Simulation summary

Q: What does r²SCAN give for In2N (P4/nmm)?
A: The calculated density is 6.88 g/cm^3, the formation energy ΔE_cp relative to the most competing phases is 344 meV per atom, the E_coh is 2.92 eV per atom and the electronic DOS g(E_F) is 0.27 per eV per atom.

Task: estimate the HSE result for MnO (I-4m2).
Answer: E_f -1.9 eV per atom
Experimentally, MnO (cubic, Fm-3m) has a formation enthalpy of -385.1 kJ/mol (298 K).

Task: estimate the r2SCAN+U+rVV10 result for InCrBr7 (P-1) (remark: the magnetic order is undecided).
Answer: highest magnetic moment on any atom 2.91 μ_B, saturation magnetic polarisation J_s 0.11 T and energy advantage of parallel spin alignment over the best alternative arrangement 0.0 meV per magnetic atom

Q: What does r2SCAN+rVV10 give for InSb (R-3m)?
A: The total magnetic moment per atom is 0.0 μ_B/atom.

Task: estimate the r²SCAN result for LiLa2TaO6 (P21/c).
Answer: total magnetic moment per atom 0.0 μ_B/atom

Q: What does r2SCAN+U give for GaV2O4 (C2/c)?
A: The calculated density is 5.27 g/cm^3 and the formation energy ΔE_cp relative to the most competing phases is 20 meV per atom.

Q: What does r²SCAN give for MnGaSi (P4/nmm)?
A: The calculated density is 6.02 g/cm^3, the formation energy ΔE_cp relative to the most competing phases is 55 meV per atom, the E_coh is 3.75 eV per atom and the electronic DOS g(E_F) is 0.31 per eV per atom.

Q: What does r²SCAN give for ZrNH (P-62m)?
A: The volume is 9 Å3/atom.

Task: estimate the r2SCAN+U+rVV10 result for NiSb3O6 (P-1).
Answer: highest magnetic moment on any atom 1.70 μ_B, saturation magnetic polarisation J_s 0.00 T and energy advantage of parallel spin alignment over the best alternative arrangement -10 meV per magnetic atom

Q: What does r2SCAN+rVV10 give for Sn2MoTe5 (P3)?
A: The calculated density is 6.72 g/cm^3, the formation energy ΔE_cp relative to the most competing phases is 18 meV per atom, the E_coh is 3.43 eV per atom and the electronic DOS g(E_F) is 0.23 per eV per atom.

Task: estimate the r²SCAN result for SrScZrN3 (Pmmn).
Answer: volume 15 Å3/atom

Task: estimate the r2SCAN+rVV10 result for Co5SiP2 (I-4m2).
Answer: calculated density 6.45 g/cm^3, formation energy ΔE_cp relative to the most competing phases 240 meV per atom, E_coh 4.84 eV per atom and electronic DOS g(E_F) 0.55 per eV per atom